Calculated properties

alpha-quartz-type beryllium fluoride was studied in r2SCAN+rVV10, where its density equals 2.49 g/cm³, its decomposition energy ΔEd (compound minus competing phases) equals -1910 meV per atom and its atomisation energy per atom equals 5.41 eV atom⁻¹. Measurements on BeF2 (amorphous) find a density of 1.986 g/cm³ (298 K). Measurements on BeF2 (cristobalite) find a cohesive energy of 4.94 eV per atom.